First-principles data

mBJ gives BaRhAsO6 (P312) (on the lattice of BaRhSbO6) a calculated electronic band gap of 0.98 eV.
WC predicts that GaAgTe<sub>2</sub> (R3m, no. 160) has a near-Fermi-level density of states (DOS, window half-width ≈ 0.2 eV) of 0.265 states/eV per atom and a mean Fermi speed of 3.467 10⁵ m/s.
r2SCAN+D3(BJ)-ATM gives InCaO<sub>2</sub>I (C2/m, no. 12) a ΔE<sub>f</sub> of -2.23 eV/atom.
HSE06+BSE predicts that SiGeO<sub>4</sub> (C2/c, no. 15) has a binding energy of the first direct exciton of 1.054 eV and a n(589 nm) with excitonic effects of 1.709.
PET-OMAD-S+D3(BJ) (machine-learned potential) gives Al<sub>5</sub>ScN<sub>6</sub> (P31m, no. 157) a polycrystalline shear modulus in the Voigt-Reuss-Hill approximation of 95.88 GPa, a VRH-averaged elastic modulus E of 246.9 GPa, a second-order elastic constant C<sub>11</sub> of 339.2 GPa, a second-order elastic constant C<sub>12</sub> of 150.1 GPa, a second-order elastic constant C<sub>13</sub> of 123.5 GPa and a second-order elastic constant C<sub>33</sub> of 281.6 GPa.
PBEsol+DMFT predicts that V<sub>4</sub>Ti<sub>4</sub>C<sub>3</sub>N (I4mm, no. 107) has a maximum dynamically screened moment of a d shell in the paramagnetic state of 0.402 μ_B, an instantaneous d-shell moment (maximum over sites) of 1.904 μ_B and a mass enhancement m*/m of 1.385.
GFN1-xTB (tight binding) gives Ru (-3% [11-20] uniaxial strain) (remark: without LO-TO splitting) a highest phonon wavenumber at q = 0 (without LO–TO splitting) of 195 1/cm.
PET-OMAD-S (machine-learned potential) predicts that Au<sub>2</sub>Hf (I4/mmm, no. 139) (remark: without LO-TO splitting) has a highest phonon wavenumber at q = 0 (without LO–TO splitting) of 137 1/cm.
PBEsol predicts that Zr<sub>2</sub>P<sub>2</sub>O (C2/m, no. 12) has an average volume per atom of 18.1 Å³/atom.
mBEEF predicts that MgGe2S2Se (Immm) has an average electron effective mass of 0.20 m0.
r²SCAN predicts that Ta<sub>2</sub>CSn (R-3m, no. 166) has an average volume per atom of 15.8 Å³/atom.
optB88-vdW predicts that InZrHf<sub>2</sub> (P4/mmm, no. 123) has a lowest ω<sub>opt</sub>(Γ) (< 0 if imaginary) of 73.85 1/cm.